When RbNa2TaSe4 (space group I-42m) (at 4 GPa) is calculated with DFT-HSE06, the computed lowest direct band-gap energy E_dir is 2.839 eV.